{"compound": "La3Ga2Si2", "space_group": "C2/m", "method": "r²SCAN", "unscreened plasma frequency [eV]": 2.29, "rms Fermi velocity ⟨v_F²⟩^(1/2) [×10⁵ m/s]": 3.35, "bulk resistivity × electron mean free path [×10⁻¹⁶ Ω m²]": 35.1, "minimum plasma energy ħω_p [eV]": 2.01, "plasma frequency along the direction where it is highest [eV]": 2.49, "ρ × λ (best axis) [×10⁻¹⁶ Ω m²]": 30.7}
{"compound": "(NH4)2SO4", "space_group": "Pna2_1", "method": "r²SCAN", "r2SCAN-calculated gap in the absence of spin-orbit effects [eV]": 6.04}
{"compound": "ZnMoO4", "space_group": "C2/m", "method": "r²SCAN", "formation energy relative to the convex hull [meV per atom]": 14, "atomisation energy per atom [eV per atom]": 5.05, "crystallographic density Dx [g/cm³]": 4.66, "measured": "ZnMoO4 (P-1): density = 4.34 g/cm³"}
{"compound": "TmRh3C", "space_group": "Pm-3m", "method": "r²SCAN", "interband part of Im ε(ω) at a photon energy of 0.5 eV": 20, "interband part of Im ε(ω) at a photon energy of 0.75 eV": 22, "interband part of Im ε(ω) at a photon energy of 1 eV": 26, "interband part of Im ε(ω) at a photon energy of 1.25 eV": 32, "interband part of Im ε(ω) at a photon energy of 1.5 eV": 22, "interband part of Im ε(ω) at a photon energy of 2 eV": 21}
{"compound": "Lu8Te", "space_group": "P-62m", "method": "r²SCAN", "unscreened plasma frequency [eV]": 2.71, "rms Fermi velocity ⟨v_F²⟩^(1/2) [×10⁵ m/s]": 3.03, "bulk resistivity × electron mean free path [×10⁻¹⁶ Ω m²]": 22.3, "minimum plasma energy ħω_p [eV]": 1.72, "plasma frequency along the direction where it is highest [eV]": 4.00, "ρ × λ (best axis) [×10⁻¹⁶ Ω m²]": 10.8}
{"compound": "SrEu2NpO6", "space_group": "C2/m", "method": "r2SCAN+U", "formation energy from the elements [eV per atom]": -3.26}
{"compound": "LaRhTl", "space_group": "P-62m", "method": "r²SCAN", "L*": 78, "a* (CIELAB colour)": -1, "yellowness (b*)": 0.00, "chroma (C*ab)": 1}
{"compound": "K2BaOsO4", "space_group": "I-4m2", "method": "r²SCAN", "Os spin moment magnitude (with SOC) [μ_B]": 0.76, "spin contribution to the total magnetic moment with SOC [μB per formula unit]": 1.91}
{"compound": "Ce5O4N", "space_group": "I4/m", "method": "r²SCAN", "NN Ce–N separation [Å]": 2.50, "NN Ce–O separation [Å]": 2.50}
{"compound": "Ti4AsN3", "space_group": "P63/mmc", "method": "r²SCAN", "absorptive part ε2 of the interband dielectric function averaged from 800 to 2500 nm": 59}
{"compound": "SrCu2BS4", "space_group": "I-42m", "method": "HSE", "maximum absolute local magnetic moment on Cu (atomic-sphere integration) [μ_B]": 0.23}
{"compound": "double perovskite CaMnTi2O6", "space_group": "P4_2mc", "method": "r2SCAN+U", "principal component of the electric field gradient at the titanium site [×10²¹ V/m²]": -1.82, "EFG asymmetry (Ti)": 0.59, "Ti quadrupolar coupling constant CQ (absolute value) [MHz]": 10.9, "highest Ti NQR frequency [MHz]": 2.24}
{"compound": "La6Rh4Ag", "space_group": "Cmcm", "method": "r²SCAN", "unscreened plasma frequency [eV]": 2.31, "rms Fermi velocity ⟨v_F²⟩^(1/2) [×10⁵ m/s]": 3.27, "bulk resistivity × electron mean free path [×10⁻¹⁶ Ω m²]": 32.1, "minimum plasma energy ħω_p [eV]": 2.24, "plasma frequency along the direction where it is highest [eV]": 2.36, "ρ × λ (best axis) [×10⁻¹⁶ Ω m²]": 29.9}
{"compound": "Mg5Sn2Ge2", "space_group": "Cmce", "method": "r²SCAN", "formation energy from the elements [eV per atom]": -0.17}
{"compound": "Nb4SiC3 MAX phase", "method": "r²SCAN", "DOS at EF [per eV per atom]": 0.45}
{"compound": "La2CuAu3", "space_group": "Fmmm", "method": "r²SCAN", "per-atom electron population of the occupied La(5d) states": 2.2, "mean energy of the filled lanthanum 5d states measured from the Fermi level [eV]": -2.66, "per-atom electron population of the occupied La(4f) states": 0.2, "mean energy of the filled lanthanum 4f states measured from the Fermi level [eV]": -2.27, "per-atom electron population of the occupied Cu(3d) states": 9.7, "mean energy of the filled copper 3d states measured from the Fermi level [eV]": -2.70}
{"compound": "ZrAu2Zn2", "space_group": "Cmcm", "method": "r²SCAN", "real part of the dielectric function at 633 nm": 0.74, "ε2 at 633 nm": 20}
{"compound": "SrAgSbS3", "space_group": "P2_1/m", "method": "r²SCAN", "hole effective mass along [010] [m₀]": 0.57, "a-axis hole effective mass [m₀]": 7.9}
{"compound": "Hf2ON2", "space_group": "C2", "method": "r²SCAN", "atomization energy per atom with SOC [eV per atom]": 7.28}
{"compound": "Hf2Cu", "space_group": "C2/m", "method": "r²SCAN", "σ_abs/V for a small spherical nanoparticle in water at λ = 400–700 nm [μm²/μm³]": 17, "σ_abs/V for a small spherical nanoparticle in water at λ = 700–1350 nm [μm²/μm³]": 4.3}
{"compound": "Rb2Li2SiO4", "space_group": "P-1", "method": "r²SCAN", "effective electron mass at 10° to the [110] direction [m₀]": 0.45, "effective electron mass at 12° to the [10−1] direction [m₀]": 0.48, "effective electron mass at 19° to the [1−11] direction [m₀]": 0.50}
{"compound": "B2 PrCd", "method": "r²SCAN", "formation energy from the elements [eV per atom]": -0.37}
{"compound": "W3Si4", "space_group": "I4/mmm", "method": "r²SCAN", "interband part of Im ε(ω) at a photon energy of 3 eV": 16, "interband part of Im ε(ω) at a photon energy of 5 eV": 19}
{"compound": "TlBiZn2Cl8", "space_group": "R-3", "method": "r2SCAN+rVV10", "hole effective mass mh* in the (001) plane [m₀]": 4.8}
{"compound": "Y4ZnIn3", "space_group": "P4/mmm", "method": "r²SCAN", "principal component of the electric field gradient at the zinc site [×10²¹ V/m²]": 3.01, "EFG asymmetry (Zn)": 0.00, "Zn quadrupolar coupling constant CQ (absolute value) [MHz]": 8.88, "highest Zn NQR frequency [MHz]": 2.66}
{"compound": "NH4CdPO4·H2O", "space_group": "Pnma", "method": "r2SCAN+rVV10", "per-atom electron population of the occupied N(2p) states": 4.2, "occupied N 2p band centre relative to the VBM [eV]": -7.23, "per-atom electron population of the occupied H(1s) states": 0.4, "occupied H 1s band centre relative to the VBM [eV]": -7.35, "per-atom electron population of the occupied Cd(4d) states": 9.9, "occupied Cd 4d band centre relative to the VBM [eV]": -5.98}
{"compound": "La5As4Br", "space_group": "I4/m", "method": "r2SCAN+rVV10", "unscreened plasma frequency [eV]": 3.56, "rms Fermi velocity ⟨v_F²⟩^(1/2) [×10⁵ m/s]": 6.44, "bulk resistivity × electron mean free path [×10⁻¹⁶ Ω m²]": 25.5, "minimum plasma energy ħω_p [eV]": 3.47, "plasma frequency along the direction where it is highest [eV]": 3.73, "ρ × λ (best axis) [×10⁻¹⁶ Ω m²]": 22.7}
{"compound": "BiU3N4", "space_group": "P4/mmm", "method": "r²SCAN", "per-atom electron population of the occupied Bi(6s) states": 1.6, "mean energy of the filled bismuth 6s states measured from the Fermi level [eV]": -10.67, "per-atom electron population of the occupied Bi(6p) states": 3.3, "mean energy of the filled bismuth 6p states measured from the Fermi level [eV]": -2.04, "per-atom electron population of the occupied U(6d) states": 1.9, "mean energy of the filled uranium 6d states measured from the Fermi level [eV]": -4.12}
{"compound": "CdSe", "space_group": "Fm-3m", "method": "r²SCAN", "interband part of Im ε(ω) at a photon energy of 3 eV": 7.0, "interband part of Im ε(ω) at a photon energy of 5 eV": 6.8}
{"compound": "Cu(HSeO3)2·2H2O", "space_group": "P21/c", "method": "r2SCAN+rVV10", "NN H–O separation [Å]": 0.98, "NN Se–O separation [Å]": 1.69, "NN Cu–O separation [Å]": 1.93}
{"compound": "CaNi3Zn2", "space_group": "P6/mmm", "method": "r²SCAN", "σ_abs/V for a small spherical nanoparticle in water at λ = 400–700 nm [μm²/μm³]": 23, "σ_abs/V for a small spherical nanoparticle in water at λ = 700–1350 nm [μm²/μm³]": 4.5}
{"compound": "LiRuO4", "space_group": "Cmcm", "method": "r²SCAN", "energy width ΔE of the hyperbolic window [eV]": 0.01, "absorptive part ε2 of the interband dielectric function averaged from 800 to 2500 nm": 0.06}